dysprosium(III) oxide (Dy<sub>2</sub>O<sub>3</sub>) (Ia-3), chlorine-for-oxygen substitution, best-case growth conditions for incorporation, μ_Cl = -3.86 eV and μ_O = -6.32 eV with the elemental standard states as zero by r²SCAN with HSE06 band edges (remark: the guest's 4f shell is frozen; not checked against measurements) -> defect formation energy ΔH<sub>D</sub>,q (q = +1, E<sub>F</sub> = E<sub>V</sub>) -2.60 eV, defect formation energy ΔH<sub>D</sub>,q (q = -1, E<sub>F</sub> = E<sub>V</sub>) 7.66 eV, defect formation enthalpy with the Fermi energy at midgap 0.12 eV
zinc-blende gallium(III) phosphide, chlorine-for-phosphorus substitution, best-case growth conditions for incorporation, μ_Cl = -1.82 eV and μ_P = -1.05 eV with the elemental standard states as zero by r²SCAN with HSE06 band edges (remark: the defect may not keep this charge in a larger cell; not checked against measurements) -> defect formation energy ΔH<sub>D</sub>,q (q = -3, E<sub>F</sub> = E<sub>V</sub>) 10.21 eV
orthorhombic germanium monoselenide, hydrogen interstitial, best-case growth conditions for incorporation, μ_H = -0.71 eV with the elemental standard state as zero by r²SCAN+rVV10 with HSE06 band edges (remark: not checked against measurements) -> defect formation energy ΔH<sub>D</sub>,q (q = +1, E<sub>F</sub> = E<sub>V</sub>) 0.67 eV, defect formation energy ΔH<sub>D</sub>,q (q = -1, E<sub>F</sub> = E<sub>V</sub>) 2.43 eV, defect formation enthalpy with the Fermi energy at midgap 1.35 eV
Ge<sub>4</sub>Se<sub>3</sub>S (P-1), fluorine-for-selenium substitution, ordered alloy, 2i site, 3 Ge neighbors at 2.57 Å on average, most favorable growth conditions for the defect, Δμ_F = -3.34 eV, Δμ_Se = -0.48 eV relative to the elements by r²SCAN+rVV10 with HSE06 band edges (remark: not checked against measurements) -> defect formation energy ΔH<sub>D</sub>,q (q = +1, E<sub>F</sub> = E<sub>V</sub>) 0.62 eV, defect formation energy ΔH<sub>D</sub>,q (q = 0, E<sub>F</sub> = E<sub>V</sub>) 1.62 eV, defect formation energy ΔH<sub>D</sub>,q (q = -1, E<sub>F</sub> = E<sub>V</sub>) 2.29 eV, defect formation enthalpy with the Fermi energy at midgap 1.34 eV
B3 aluminium arsenide, silver-for-aluminum substitution, best-case growth conditions for incorporation, μ_Ag = 0 eV and μ_Al = -1.25 eV with the elemental standard states as zero by r²SCAN with HSE06 band edges + a polaron self-interaction correction (remark: not checked against measurements) -> defect formation energy ΔH<sub>D</sub>,q (q = -1, E<sub>F</sub> = E<sub>V</sub>) 2.67 eV, defect formation enthalpy with the Fermi energy at midgap 1.63 eV
h-boron nitride (P6<sub>3</sub>/mmc), zirconium-for-boron substitution, best-case growth conditions for incorporation, μ_Zr = -1.94 eV and μ_B = -0.66 eV with the elemental standard states as zero by r²SCAN+rVV10 with HSE06 band edges (remark: not converged with the cell's size; not checked against measurements) -> defect formation energy ΔH<sub>D</sub>,q (q = +1, E<sub>F</sub> = E<sub>V</sub>) 2.03 eV, defect formation energy ΔH<sub>D</sub>,q (q = 0, E<sub>F</sub> = E<sub>V</sub>) 5.69 eV, defect formation energy ΔH<sub>D</sub>,q (q = -1, E<sub>F</sub> = E<sub>V</sub>) 10.19 eV, defect formation energy ΔH<sub>D</sub>,q (q = -2, E<sub>F</sub> = E<sub>V</sub>) 15.87 eV, defect formation enthalpy with the Fermi energy at midgap 4.78 eV
2H-molybdenum(IV) sulfide (P6<sub>3</sub>/mmc), aluminum interstitial, best-case growth conditions for incorporation, μ_Al = -1.21 eV with the elemental standard state as zero by r²SCAN+rVV10 with HSE06 band edges + a hydrogenic model with r²SCAN's band mass (remark: a lower state may be missing; not checked against measurements) -> defect formation energy ΔH<sub>D</sub>,q (q = 0, E<sub>F</sub> = E<sub>V</sub>) 3.08 eV
gamma-indium(II) selenide (R3m), chlorine-for-selenium substitution, site 3a, first shell 3 × In at 2.65 Å on average, in the dopant's best-case growth limit, with Cl at -2.02 eV and Se at -1.31 eV versus their elemental reference phases by r²SCAN+rVV10 with HSE06 band edges + a hydrogenic model with r²SCAN's band mass (remark: not checked against measurements) -> defect formation energy ΔH<sub>D</sub>,q (q = 0, E<sub>F</sub> = E<sub>V</sub>) 1.14 eV
elemental silicon-I, arsenic on a lattice site, best-case growth conditions for incorporation, μ_As = -0.24 eV and μ_Si = 0 eV with the elemental standard states as zero by r²SCAN with HSE06 band edges + a hydrogenic model with r²SCAN's band mass (remark: not checked against measurements) -> defect formation energy ΔH<sub>D</sub>,q (q = 0, E<sub>F</sub> = E<sub>V</sub>) 0.88 eV
α-germanium monotelluride (R3m), zirconium-for-germanium substitution, best-case growth conditions for incorporation, μ_Zr = -3.28 eV and μ_Ge = 0 eV with the elemental standard states as zero by r²SCAN+rVV10 with HSE06 band edges (remark: not converged with the cell's size; not checked against measurements) -> defect formation energy ΔH<sub>D</sub>,q (q = +1, E<sub>F</sub> = E<sub>V</sub>) 1.94 eV
alpha-gallia (R-3c), silicon-for-oxygen substitution, best-case growth conditions for incorporation, μ_Si = -2.39 eV and μ_O = -3.34 eV with the elemental standard states as zero by r²SCAN with HSE06 band edges (remark: not checked against measurements) -> defect formation energy ΔH<sub>D</sub>,q (q = +2, E<sub>F</sub> = E<sub>V</sub>) -0.07 eV, defect formation energy ΔH<sub>D</sub>,q (q = 0, E<sub>F</sub> = E<sub>V</sub>) 7.98 eV, defect formation energy ΔH<sub>D</sub>,q (q = -1, E<sub>F</sub> = E<sub>V</sub>) 12.77 eV, defect formation energy ΔH<sub>D</sub>,q (q = -2, E<sub>F</sub> = E<sub>V</sub>) 17.25 eV
rutile SnO2 (P42/mnm), interstitial Au, in the growth that favours it most, with chemical potentials relative to the elements of 0 eV for Au by r²SCAN with HSE06 band edges (remark: a lower state may be missing; an unsure finite-size correction; not checked against measurements) -> defect formation energy ΔH<sub>D</sub>,q (q = +4, E<sub>F</sub> = E<sub>V</sub>) 0.10 eV, defect formation energy ΔH<sub>D</sub>,q (q = +3, E<sub>F</sub> = E<sub>V</sub>) 0.33 eV